Crystal & Space group & Case & Method & Shortest In-P distance (among the unstrained crystal's neighbours, at the highest stress) [Å] & Longest In-P distance (among the unstrained crystal's neighbours, at the highest stress) [Å] \\
\hline
InP & F-43m & in tension along [111], other stresses relaxed & r2SCAN & 2.58 & 2.94 \\